First-principles data

HSE06 predicts that the (11-20) surface of AlCaCu2 (space group R3m, no. 160) (6.3 Å film) has a theoretical E_gap of 0.00 eV. r2SCAN+D3(BJ) predicts that the (100) surface of GeRhTe (space group Pbca, no. 61) (9.5 Å film) has an electron affinity of 4.80 eV. PBEsol gives AlAsO4 (space group P21) an average electron effective mass of 0.57 mₑ. HSE06 predicts that a neutral vacant tin site (VSn) (site 2 of 3) in InNi2Sn (space group Pmm2, no. 25) (24-atom cell) has an average DOS within approximately ±0.4 eV of the Fermi level of 0.386 states/eV per atom. PBEsol gives the (11-20) surface of AuLa2Si2Zn (space group P-6m2, no. 187) (6.4 Å film) a work function of 3.80 eV. HSE06 predicts that La2Mg3Sr (space group P4/mmm, no. 123) (remark: doubtful: it includes the strain energy of another functional's geometry) has a formation energy of -0.13 eV per atom. LDA predicts that O8SrV3 (space group C2/m, no. 12) has a magnetic moment per atom of 0.08 μB per atom. r2SCAN+rVV10 predicts that tantalum replacing tungsten (TaW) (next to 3 S and 3 Se) in S3SeW2 (space group P3m1, no. 156) (25% Ta) (remark: doubtful: the moment doesn't fit the electron count, so bands are partly filled on this k-mesh) has a total spin magnetic moment of the cell of 0.719 μ_B and a largest on-site spin moment of 0.401 μ_B. PET-MAD-S 1.6 (machine-learned potential) predicts that As2AuTi6 (space group P-62m, no. 189) (remark: without LO-TO splitting) has a highest phonon wavenumber at q = 0 (without LO–TO splitting) of 300 cm⁻¹. r2SCAN gives copper replacing calcium (CuCa) in K2NiF4-type C2S (1 in 10) a cell parameter a of 3.542 Å, a unit cell dimension c of 11.71 Å, a ⟨d⟩ from the doped site to its 9 NNs of 2.461 Å and a ΔV_atom/V_atom of -0.768 %. PBEsol gives Fe3Pt5Co2 (space group P2/m) a formation energy of -0.16 eV per atom. PBEsol gives Cu substituting for Co in CoSn2 (space group I4/mcm) (1 in 8) an average DOS within approximately ±0.4 eV of the Fermi level of 0.521 states/eV per atom. r2SCAN predicts that AgCu7 (space group P4/mmm, no. 123) has a formation energy of 0.05 eV per atom. HISS gives the (10-11) surface of alpha-boron (space group R-3m, no. 166) (4.0 Å film) (remark: doubtful: it includes the strain energy of another functional's geometry) an E_surf of 2.68 J/m^2. r2SCAN+rVV10 predicts that the (10-10) surface of GaNiTa (space group P-62m, no. 189) (5.4 Å film) has a work function of 4.33 eV. r2SCAN gives AsBi2LaTeY3 (space group C2/m, no. 12) an average DOS within approximately ±0.4 eV of the Fermi level of 0.313 states/eV per atom and a mixing energy relative to La4Bi2AsTe and Y4Bi2AsTe in the P2/m structure of 26.21 meV per atom. HISS gives a 2D slab of GeIn4SnTe8 (space group C2/m, no. 12) (1 layer) (remark: doubtful: the cells may differ in a second way, such as a distortion that only some of them made, so their differences needn't come from the stated change) a theoretical E_gap of 0.00 eV. r2SCAN gives tungsten replacing germanium (WGe) (site 2 of 3) in triclinic CaGe2O5 (1 in 12) (remark: doubtful: two programs disagree under PBEsol) a largest on-site spin moment of 0.997 μ_B. PBEsol predicts that the (010) surface of AgCaLaTe3 (space group P21/m, no. 11) (8.7 Å film) has an E_surf of 0.73 J/m^2. PBEsol predicts that CaO2Ru2S4 (space group C2, no. 5) has a D_calc of 4.576 g/cm³, a mean nearest-neighbour distance of 2.149 Å, a cell parameter a of 5.983 Å, a cell length b of 10.01 Å, a unit cell dimension c of 4.888 Å and an angle between the a and c axes of the conventional cell of 93.77 °. HSE06 gives the (110) surface of Ni5Ge (space group Cmme) (6.0 Å film) (remark: doubtful) a work function of 4.60 eV. HISS+SOC predicts that the (001) surface of LuNbO4 (lutetium niobate) (space group C2/m, no. 12) (20.2 Å film) has a theoretical Eg (direct) of 5.832 eV. r2SCAN+SOC predicts that the (010) surface of AlGePSr2 (space group P21/m, no. 11) (16.9 Å film) (remark: doubtful: it includes the strain energy of another functional's geometry) has an E_surf of 0.91 J/m^2. MACE-MPA-0 (machine-learned potential) predicts that cadmium replacing lutetium (CdLu) in Lu2Si2O7 (lutetium pyrosilicate) (space group C2/m, no. 12) (1 in 6) has a substitutional energy of 7.68 eV.